## Sc2SbPO6 in R3m
SevenNet-0 (machine-learned potential) results
bulk modulus B: 63 GPa

## WCu₃Al₂ in P6₃/mmc, no. 194
GGA-PBEsol results
bulk modulus B: 167 GPa

## Sc2MnCdC in P4/mmm
PET-OMat-S (machine-learned potential) results
remark: not the ground state
bulk modulus B: 104 GPa

## PuIn₂ in Cmmm, no. 65
PET-OMat-S (machine-learned potential) results
remark: not the ground state
bulk modulus B: 47 GPa

## Kr in P6₃/mmc, no. 194
vdW-DF3-opt2 results
bulk modulus B: 4 GPa
measured: Kr (solid, Fm-3m): bulk modulus = 3.45 GPa (0 K)

## Na₂Bi₂O₂SSe in P4mm, no. 99
SevenNet-l3i5+D3(BJ) (machine-learned potential) results
bulk modulus B: 74 GPa

## WCu8 in I4/mmm
PET-OMat-S (machine-learned potential) results
bulk modulus B: 160 GPa

## Ca₄ZnTe₅ in R-3m, no. 166
PET-MAD-S 1.6 (machine-learned potential) results
bulk modulus B: 42 GPa

## Ta₆W₅Ru in Immm, no. 71
MACE-MPA-0 (machine-learned potential) results
bulk modulus B: 309 GPa

## Hg₂Zn₂STe₃ in R3m, no. 160
PET-OMAD-S (machine-learned potential) results
bulk modulus B: 46 GPa

## ordered Sn₀.₆Si₀.₄ in Imma, no. 74
SevenNet-0 (machine-learned potential) results
bulk modulus B: 52 GPa

## Sc₂Cu₂GeSiSb₂ in P-4m2, no. 115
PET-OMat-S (machine-learned potential) results
bulk modulus B: 83 GPa

## LiCd₂GaSe₄ in I-4, no. 82
r²SCAN results
bulk modulus B: 46 GPa

## WCoGe in Pnma, no. 62
MACE-MPA-0 (machine-learned potential) results
bulk modulus B: 239 GPa

## CaLaPd₂Si₄ in Amm2, no. 38
GGA-PBEsol results
bulk modulus B: 106 GPa

## YRu₄Si₆ in I-42m, no. 121
PET-OMat-S (machine-learned potential) results
bulk modulus B: 159 GPa

## Mg₄Ta₂Ni₃Pd₃ in P4/mmm, no. 123
HSE results
bulk modulus B: 120 GPa

## Ir₇Fe₂ in P-31m, no. 162
PET-OMat-S (machine-learned potential) results
remark: not the ground state
bulk modulus B: 121 GPa

## LuScSb in I4/mmm, no. 139
GGA-PBEsol results
bulk modulus B: 77 GPa

## CaSnC₂O₆ in R-3, no. 148
SevenNet-l3i5 (machine-learned potential) results
bulk modulus B: 62 GPa

## Ta₇Ni in Im-3m, no. 229
r²SCAN results
bulk modulus B: 203 GPa

## B₃AlP₃As in Pmm2, no. 25
r²SCAN results
bulk modulus B: 135 GPa

## Nb₄InSnC₂ in P-6m2, no. 187
GGA-PBEsol results
bulk modulus B: 172 GPa

## V₂PdAg in P4/mmm, no. 123
GGA-PBEsol results
bulk modulus B: 194 GPa